Computed values

a-InGaO (In:Ga = 3:1), O atom (bonded to 4 In; 3.43 Å from the defect) at an O vacancy (charge +2; the missing O was bonded to 3 In; nearest metals In at 2.4 Å, In at 2.6 Å, In at 2.8 Å, In at 2.8 Å and Ga at 2.9 Å); HSE06 on r²SCAN geometries (remark: such values missed their lab check; a learned potential made the glass); ¹⁷O NMR quadrupolar coupling parameter C_Q -1.64 MHz
tetragonal (P42/nmc) ZrO2 with Sn on 6.25% of the cation sites, clamped to the polar phase's (111) plane at -2% biaxial strain, in its own lowest orientation, one quasi-random Zr30Sn2O64 cell; LDA (remark: the same calculation in r2SCAN+rVV10 missed its lab check); ΔE relative to the polar Pca2_1 film -10.8 meV per formula unit
reaction Ir(MeCp)(chd)* + O* → Ir(cyclo[CH2CHCHCHCHCH])(MeCp)* + OH* on Ir(100), chd: 1,3-cyclohexadiene; harmonic transition-state theory on rev-vdW-DF2 (remark: this method missed its lab check on barriers; a bond is so stretched that an adsorbate may be little more than its pieces; an adsorbate's ring lies on the surface, and has nearly left its metal; DFT didn't follow the whole path); log10 of the site-normalized backward rate constant in s⁻¹ at unit coverages, 300 °C -2.8
Mo substituting for Si at the (113) twin boundary in C54 TiSi2, 1.4 solute atoms per nm², with a the shortest axis and c the longest; PBEsol (remark: not checked against measurements); ΔE_seg, most stable site, referenced to the like site in bulk TiSi2 (negative for binding) -1.86 eV
α-cristobalite SiO2(101) with 4.9 single silanols per nm², reaction Ta-O-H* + SiH(NMe2)3 → Ta-O-SiH(NMe2)2* + HNMe2 (next cycle's ligand exchange; following O-H* + TaCl5 → O-TaCl4* + HCl and then O-TaCl4* + H2O → O-TaCl3(OH)* + HCl and then O-TaCl3(OH)* + H2O → O-TaCl2(OH)2* + HCl and then O-TaCl2(OH)2* + H2O → O-TaCl(OH)3* + HCl and then O-TaCl(OH)3* + H2O → O-Ta(OH)4* + HCl; the grafted Ta is bonded to one O and one OH of the surface), 1.63 nm² cell; rev-vdW-DF2//r²SCAN+rVV10 (remark: r2SCAN+rVV10 missed its lab check on barriers; a barrierless path may exist; a higher saddle may lie on the way; the saddle covers only a later part of the step; the saddle covers only part of the step); reverse barrier from the adsorbed products 0.49 eV
amorphous Al2O3/amorphous In3GaZn2O8 heterostructure, O atom (bonded to 2 Al at 1.77 to 1.79 Å and 1 In at 2.18 Å; 2.6 Å from the defect's centre; 2.2 Å into the amorphous Al2O3 from the interface) at an O vacancy (charge +2; 1.2 Å into the amorphous Al2O3 from the interface) in a stack; HSE06 ΔSCF (remark: atoms' shifts narrowly missed their lab check; one small model of the interface; includes a wider rearrangement of the stack); O 1s core-level shift (CLS) referenced to the same atom in the defect-free cell 0.05 eV
m-O2Zr, (Y_Zr–Cl_O) defect complex, charge +1, spin 1/2, on the O site with 3 Zr at a mean 2.09 Å, about C1 symmetry, nucleus: Y with 6 O at 2.17 to 2.36 Å and 1 Cl at 2.74 Å, part of the defect, 3.76 Å from the atom with the most spin; HSE06 (remark: this charge is never the stable one); N↑ − N↓ in the atom's Voronoi cell -0.001 electrons; integrated d spin density inside the atomic PAW sphere -0.001 electrons
bixbyite-structured In2O3 (111) surface without adsorbates, etch step CF3I(g) → CF3 (on 1 O) + I (on 3 In) (CF3I breaking its C-I bond), 1.78 nm² cell; r²SCAN+rVV10; vibrational zero-point correction to ΔE‡ with respect to the pre-reaction adsorption complex -0.01 eV; zero-point vibrational energy (ZPVE) contribution to the transition state energy relative to isolated reactants 0.00 eV; ZPE correction to the reactant adsorption energy 0.01 eV; zero-point energy difference, product minus isolated reactants 0.06 eV
Nb_ad on free-standing ML 2H-MoS2; rev-vdW-DF2 (remark: the same atoms are lower as another defect; not checked against measurements); binding energy of the free neutral atom to the sheet (positive if bound) 2.98 eV
gaseous AlH2F, name: fluorodihydridoaluminium; binary-encounter-Bethe (BEB) theory on G0W0 levels//ωB97X-D3(BJ) (remark: not checked against measurements); electron impact energy at maximum σ_ion 78 eV
isolated slab with 5 metal-atom layers built from bulk ferroelectric Pca21 Hf0.5Zr0.5O2 in the (111) orientation, polar axis c, Hf and Zr in alternate planes, with 4 × (O added as a peroxide) on each face per 45 Å² cell; PBEsol on r²SCAN+rVV10 geometries (remark: not checked against measurements; includes the effect of the field from its faces' net charge); slab energy in excess of the bulk crystal and free O2 at 0 K, divided by the total area of both surfaces 1.854 J/m2; formation energy relative to monoclinic P21/c bulk and gas-phase O2 at 0 K 580.4 meV per cation; ΔE per O added as peroxide (from bare film + O2, ΔE < 0 favourable) 0.357 eV
N2O(a) → NO(a) + N(a) on the Mo(110) surface with a preadsorbed oxygen density of 10.7 atoms/nm², 1.12 nm² cell; harmonic transition-state theory on r²SCAN+rVV10//rev-vdW-DF2 (remark: the same calculation in rev-vdW-DF2 missed its lab check on clean surfaces' barriers; the layer has a lower arrangement that the search missed; the barrier may be far too high, as the path may not begin at the reactant's lowest pose; the layer rearranges into a higher form than its reference, and a lower one may exist; the barrier may be far too high, as the top wasn't joined to the reactant; no saddle, as the path falls straight to the products); common logarithm of the reaction probability per surface collision from the gas phase at 300 °C, layer blocking not included 0.0